{"compound": "Rb2CrF5", "space_group": "Pnma", "system": "(103) surface", "method": "r²SCAN+rVV10", "surface energy [J/m2]": 0.4}
{"compound": "orthorhombic Fe₃Al₂Si₄ (011)", "space_group": "Cmcm", "system": "no spin", "method": "r²SCAN", "surface energy [J/m2]": 2.0}
{"compound": "hexagonal NdCoZn₄ (112̄0)", "space_group": "P6̄m2", "method": "r²SCAN", "surface energy [J/m2]": 1.3}
{"compound": "Fe7Co", "space_group": "Im-3m", "system": "(321) surface", "method": "r²SCAN", "surface energy [J/m2]": 2.7}
{"compound": "orthorhombic HfFeAl (110)", "space_group": "Cmcm", "method": "r²SCAN", "surface energy [J/m2]": 2.3}
{"compound": "monoclinic Fe₅Co₄Ge (510)", "space_group": "C2/m", "method": "r²SCAN", "surface energy [J/m2]": 2.4}
{"compound": "orthorhombic Ra₂GaSbS₅ (210)", "space_group": "Pnma", "method": "r²SCAN+rVV10", "surface energy [J/m2]": 0.4}
{"compound": "tetragonal SrNi₂GeAs (001)", "space_group": "I4mm", "system": "no spin", "method": "r²SCAN", "surface energy [J/m2]": 1.0}